First-principles data

Formula & Space group & System & Theory & Softest optical mode frequency at q = 0 (negative if unstable) [cm^-1] \\
\hline
hexagonal-diamond Ge & P63/mmc & +0.75% biaxial strain in the (0001) plane & PBE & 52.49 \\